First-principles data

rock-salt LiCl, +2.4% biaxial strain in the (001) plane by GGA-PBEsol → electron effective mass 0.46 m_e
rhombohedral BAlP2 in R3m, #160 by LDA → electron effective mass 0.32 m_e